[rev-vdW-DF2] reaction Ru(PhEt)(chd)* → Ru(cyclo[C(CHCH3)CHCHCHCHCH])(chd)* + H* on Ru(0001) precovered with 5.0 O per nm², 1.59 nm² cell, PhEt: ethylbenzene, chd: 1,3-cyclohexadiene: C-H bond length in the transition state (breaking bond) = 1.53 Å, absolute value of the transition-state imaginary frequency, frozen slab = 873 cm^-1, Bader charge on the adsorbate in the transition state (net) = 0.05 e, ZPE correction to the forward barrier = -0.12 eV
[rev-vdW-DF2] step in which adsorbed CH3C(CH2)N and adsorbed O react to give adsorbed CH3C(CH)N and adsorbed OH on Mo(111): C-H bond length in the transition state (breaking bond) = 1.43 Å, forming H-O bond distance at the TS = 1.33 Å, absolute value of the transition-state imaginary frequency, frozen slab = 1434 cm^-1, Bader charge on the adsorbate in the transition state (net) = -2.25 e, ZPE correction to the forward barrier = -0.10 eV